Compound; Case; Method; Remark; Result
bare TiN(100); "reaction Mo(CO)6 → Mo(CO)5* + CO* at a full inhibitor layer of acetylacetone (enol) (bound by Hacac → C5H7O2* + ½ H2; 3.4 per nm²), less one molecule per cell,, 1.78 nm² cell, gas at 10 Pa"; transition-state theory on optB88-vdW//r²SCAN+rVV10; "not checked against measurements; the product can fall back, so it assumes a further step that takes 1 s; the top may be a constrained point on the way into the layer; with estimated vibrations"; "log10 of the net rate per site in s⁻¹, ignoring competing reactions (150 °C) -13.4; log10 of the net rate per site in s⁻¹, ignoring competing reactions (250 °C) -13.9; log10 of the net rate per site in s⁻¹, ignoring competing reactions (350 °C) -14.2"
W(110) + (2×1)-O(3-fold hollow) at θ = 1/2; "reaction MoCl5 → MoCl4* + Cl* at a full inhibitor layer of aniline (bound by aniline → C6H6N* + ½ H2; 3.5 per nm²), less one molecule per cell,, A = 1.70 nm², P = 10 Pa"; transition-state theory on rev-vdW-DF2//r²SCAN+rVV10; "not checked against measurements; a structure isn't fully relaxed; an unconfirmed saddle; its electronic state is in doubt; the product can fall back, so it assumes a further step that takes 1 s; with estimated vibrations"; "log10 of the net rate per site in s⁻¹, ignoring competing reactions (250 °C) -0.9; log10 of the net rate per site in s⁻¹, ignoring competing reactions (400 °C) -1.2; log10 of the net rate per site in s⁻¹, ignoring competing reactions (550 °C) -3.3"
clean Ru(0001); "reaction [C8H18O3P]H* + Hf(NMe2)4 → [C8H18O3P]Hf(NMe2)3* + HNMe2 (Hf(NMe2)4 = tetrakis(dimethylamido)hafnium) at a full inhibitor layer of octylphosphonic acid (bound by OctPO3H2 → PC8H18O3* + ½ H2; 5.7 per nm²), A = 1.57 nm², P = 10 Pa"; transition-state theory on rev-vdW-DF2//r²SCAN+rVV10; "not checked against measurements; a lower path may exist; an inhibitor lifts off the surface, over an unknown barrier; from a constrained structure, not a true saddle; the final products' energy is unknown; with estimated vibrations"; "log10 of the net rate per site in s⁻¹, ignoring competing reactions (150 °C) -119.1; log10 of the net rate per site in s⁻¹, ignoring competing reactions (250 °C) -97.7; log10 of the net rate per site in s⁻¹, ignoring competing reactions (350 °C) -83.0"
methylated amorphous SiO2 (a model of SiOCH), with 2.8 Si-CH3 and 1.4 OH per nm², carrying the product of Mo(CO)6 → Mo(CO)5* + CO; reaction Mo(CO)5* + H2 → Mo(CO)5(H2) (which leaves the surface), 1.45 nm² cell, gas at 10 Pa; transition-state theory on HSE06-D3(BJ)//r²SCAN+rVV10; "not checked against measurements; one patch of a glass that a learned potential made; the slab may have a lower form"; "log10 of the net rate per site in s⁻¹, ignoring competing reactions (150 °C) -0.9; log10 of the net rate per site in s⁻¹, ignoring competing reactions (250 °C) 0.1; log10 of the net rate per site in s⁻¹, ignoring competing reactions (350 °C) 0.8; log10 of the net rate per site in s⁻¹, ignoring competing reactions (450 °C) 1.3"